DFT results

WC predicts that W2Mo(001) surface (I4/mmm) (14.2 Å film) has a density of states within about 0.2 eV of the Fermi energy of 0.822 states/eV per atom.
rev-vdW-DF2 gives a two-dimensional structure of FeGa2S4 (P-3m1) (1 layer) a density of states within about 0.2 eV of the Fermi energy of 0.607 states/eV per atom, a DOS spin polarization near EF of -47.64 % and a max. atomic spin moment ms of 3.228 μB.
DFT (PBEsol) gives MoRu(11-20) surface (P-6m2) (5.5 Å film) a density of states within about 0.2 eV of the Fermi energy of 1.158 states/eV per atom.
DFT (PBEsol) gives a (111)-oriented slab of Pt (about 9 Å thick) a density of states within about 0.2 eV of the Fermi energy of 1.923 states/eV per atom.
DFT (PBE) gives cubic ScN(110) surface (11.2 Å film) (remark: doubtful) a density of states within about 0.2 eV of the Fermi energy of 0.051 states/eV per atom.
WC predicts that the (110) surface of FeNiZnSn (P4mm) (4.3 Å film) has a density of states within about 0.2 eV of the Fermi energy of 0.807 states/eV per atom, a DOS spin polarization near EF of -30.02 % and a max. atomic spin moment ms of 2.630 μB.
DFT (r2SCAN) gives In2NP (R3m) a density of states within about 0.2 eV of the Fermi energy of 0.098 states/eV per atom.
DFT (PBEsol) gives C40 TaSi2 a density of states within about 0.2 eV of the Fermi energy of 0.367 states/eV per atom.
revPBE predicts that ZrSSe (P-3m1) (remark: doubtful) has a density of states within about 0.2 eV of the Fermi energy of 0.242 states/eV per atom.
DFT (LDA) gives the (111) surface of Pd3Li (Pm-3m) (6.7 Å film) a density of states within about 0.2 eV of the Fermi energy of 1.151 states/eV per atom.
r2SCAN+D3(BJ)-ATM+SOC predicts that PtAgCuZn (Pmm2) has a density of states within about 0.2 eV of the Fermi energy of 0.291 states/eV per atom and an average Fermi velocity of 8.392 10⁵ m/s.
DFT (PBE) predicts that NbW2Mo2(100) surface (C2/m) (19.6 Å film) has a density of states within about 0.2 eV of the Fermi energy of 0.636 states/eV per atom.
DFT (PBEsol) predicts that MnFeNi(11-20) surface (P3m1) (3.6 Å film) (remark: doubtful) has a density of states within about 0.2 eV of the Fermi energy of 1.051 states/eV per atom, a DOS spin polarization near EF of -21.67 % and a max. atomic spin moment ms of 3.465 μB.
optB88-vdW gives Li3Sb (Pm-3m) a density of states within about 0.2 eV of the Fermi energy of 0.454 states/eV per atom.
DFT (PBEsol) predicts that the (010) surface of beta-AuSe (C2/m) (7.5 Å film) has a density of states within about 0.2 eV of the Fermi energy of 0.476 states/eV per atom.
DFT (PBE) predicts that C49-TiSi2(001) surface (9.0 Å film) has a density of states within about 0.2 eV of the Fermi energy of 0.364 states/eV per atom.
DFT (r2SCAN) gives η-AuSn4(001) surface (Ccce) (9.8 Å film) a density of states within about 0.2 eV of the Fermi energy of 0.397 states/eV per atom.
DFT (r2SCAN) predicts that TiTaGe2(010) surface (Amm2) (7.5 Å film) has a density of states within about 0.2 eV of the Fermi energy of 0.731 states/eV per atom.
DFT (PBE) predicts that GeSiCSn (P3m1) has a density of states within about 0.2 eV of the Fermi energy of 0.048 states/eV per atom.
DFT (LDA) gives ordered Zr0.5Ti0.5GeSi(100) surface (C2) (8.7 Å film) a density of states within about 0.2 eV of the Fermi energy of 0.525 states/eV per atom.
LDA+SOC predicts that dhcp Pd (P63/mmc) has a density of states within about 0.2 eV of the Fermi energy of 2.117 states/eV per atom and an average Fermi velocity of 2.295 10⁵ m/s.
DFT (PBE) predicts that gamma-MoC(11-20) surface (P-6m2) (7.3 Å film) has a density of states within about 0.2 eV of the Fermi energy of 0.470 states/eV per atom.
DFT (LDA) predicts that ordered Hf0.5Ti0.5N (Pmmn) has a density of states within about 0.2 eV of the Fermi energy of 0.336 states/eV per atom.
rev-vdW-DF2 predicts that a two-dimensional structure of FeSe (P4/nmm) (2 layers) (remark: doubtful) has a density of states within about 0.2 eV of the Fermi energy of 0.735 states/eV per atom.
rev-vdW-DF2 predicts that PdAu(110) surface (Pm-3m) (6.8 Å film) (remark: doubtful) has a density of states within about 0.2 eV of the Fermi energy of 0.840 states/eV per atom.
optB88-vdW gives MoGeSi(001) surface (Cmcm) (9.3 Å film) a density of states within about 0.2 eV of the Fermi energy of 0.579 states/eV per atom.
PW91 predicts that ZrTi2N3 (P-3m1) has a density of states within about 0.2 eV of the Fermi energy of 0.355 states/eV per atom.
DFT (PBE) gives HfTi5N6(100) surface (C2/m) (4.5 Å film) a density of states within about 0.2 eV of the Fermi energy of 0.463 states/eV per atom.
PBE+D4 predicts that EuGe2-type CaSi2(11-20) surface (P-3m1) (11.6 Å film) has a density of states within about 0.2 eV of the Fermi energy of 0.247 states/eV per atom.
vdW-DF-C09 predicts that MoSi3C4(11-20) surface (P3m1) (4.7 Å film) has a density of states within about 0.2 eV of the Fermi energy of 0.303 states/eV per atom.
r2SCAN+rVV10 predicts that a two-dimensional structure of ZrSnTe4 (P2/m) (2 layers) has a density of states within about 0.2 eV of the Fermi energy of 0.275 states/eV per atom.
DFT (LDA) predicts that a two-dimensional structure of TiSnS4 (C2/m) (2 layers) (remark: doubtful) has a density of states within about 0.2 eV of the Fermi energy of 0.189 states/eV per atom.